Calculated properties

According to r²SCAN, monoclinic Co2Ti5 [C2/c] (under 15 GPa) has a longest distance from Ti to its first shell of neighbours of 2.995 Å and a change in volume of -9.565 %.
At the r²SCAN level, B27-titanium monoboride shows a longest distance from Ti to its first shell of neighbours of 2.547 Å.
At the r²SCAN level, TiWAl6 [C2/m] (-1% uniaxial strain along [100]) shows a longest distance from Ti to its first shell of neighbours of 2.827 Å and a mean transverse strain of 0.181 %.
According to GGA-PBEsol, inverse spinel dimagnesium titanate [Imma] has a longest distance from Ti to its first shell of neighbours of 1.999 Å.
According to HSE, BaTiO3 [Amm2] has a longest distance from Ti to its first shell of neighbours of 2.229 Å.
At the r²SCAN level, Ti8SiGeC4S2 [Imm2] shows a longest distance from Ti to its first shell of neighbours of 2.150 Å.
At the r²SCAN level, HfTi2N3 [C2/m] (-0.5% biaxial strain in the (010) plane) shows a longest distance from Ti to its first shell of neighbours of 2.260 Å and a strain normal to the (010) plane of 0.209 %.
According to r²SCAN, orthorhombic Ge4Ni4Ti3 [Immm] (ε_biax = +0.5% in the (001) plane) has a longest distance from Ti to its first shell of neighbours of 2.791 Å and a strain normal to the (001) plane of -0.317 %.
At the r²SCAN level, monoclinic O4TiZr [C2/m] (-1.5% axial strain in the [001] direction) shows a longest distance from Ti to its first shell of neighbours of 2.148 Å and a mean transverse strain of 0.488 %.
According to r²SCAN, monoclinic Au6PdTi [C2/m] (+2% axial strain in the [100] direction) has a longest distance from Ti to its first shell of neighbours of 2.922 Å and a mean transverse strain of -0.843 %.
At the r²SCAN level, Zr4TiTaN6 [Amm2] (-2% biaxial strain in the (100) plane) shows a longest distance from Ti to its first shell of neighbours of 2.215 Å and a strain normal to the (100) plane of 1.051 %.
According to GGA-PBEsol, orthorhombic Co6Si5Ti [Cmmm] (under 3 GPa) has a longest distance from Ti to its first shell of neighbours of 2.797 Å and a change in volume of -1.244 %.
According to r²SCAN, CaTi2O4 [Cmcm] (+1% biaxial strain in the (001) plane) has a longest distance from Ti to its first shell of neighbours of 2.138 Å and a strain normal to the (001) plane of -0.783 %.
According to r²SCAN, orthorhombic Al5NbTi6 [Cmmm] has a longest distance from Ti to its first shell of neighbours of 3.328 Å.
According to r²SCAN, orthorhombic Mo14NbTi [Cmmm] has a longest distance from Ti to its first shell of neighbours of 2.767 Å.
At the r²SCAN level, orthorhombic S8Ti5Zr [Cmmm] (+1.5% axial strain in the [001] direction) shows a longest distance from Ti to its first shell of neighbours of 2.502 Å and a mean transverse strain of -0.414 %.
At the GGA-PBEsol level, triclinic Te4Ti2V [P-1] shows a longest distance from Ti to its first shell of neighbours of 2.894 Å.
According to r2SCAN+D3(BJ), TiSn3SSe7 [Pm] (-0.8% biaxial strain in the (001) plane) has a longest distance from Ti to its first shell of neighbours of 2.673 Å and a strain normal to the (001) plane of 0.961 %.
At the r2SCAN+rVV10 level, monoclinic MnTe4Ti [C2/m] (under 2 GPa) shows a longest distance from Ti to its first shell of neighbours of 2.743 Å and a change in volume of -5.257 %.
According to r2SCAN+D3(BJ), TiOCl [Pmmn] (-1.5% uniaxial strain along [010]) has a longest distance from Ti to its first shell of neighbours of 2.085 Å.
At the r²SCAN level, monoclinic BaCdSe4Ti [P21/m] (ε_biax = +2% in the (100) plane) shows a longest distance from Ti to its first shell of neighbours of 2.394 Å and a strain normal to the (100) plane of -1.432 %.
At the r²SCAN level, orthorhombic Si2TiZr [Pmm2] (under 6 GPa) shows a longest distance from Ti to its first shell of neighbours of 3.393 Å and a change in volume of -4.858 %.
According to r²SCAN, Zr2TiRh3 [Immm] (+1.5% uniaxial strain along [001]) has a longest distance from Ti to its first shell of neighbours of 2.679 Å and a mean transverse strain of -0.473 %.
At the r²SCAN level, brookite titanium(IV) oxide [Pbca] shows a longest distance from Ti to its first shell of neighbours of 2.053 Å.